gaseous CoCp(CO)(CNMe) (name: carbonyl(cyclopentadienyl)(methyl isocyanide)cobalt) was studied in ωB97X-D3(BJ), where its net atomic charge of cobalt in the Hirshfeld scheme equals -0.02 e, its total Hirshfeld charge of the cyclopentadienyl group equals -0.04 e, its Hirshfeld partial charge on the carbonyl (CO) ligand equals -0.07 e and its Hirshfeld charge on MeNC equals 0.14 e.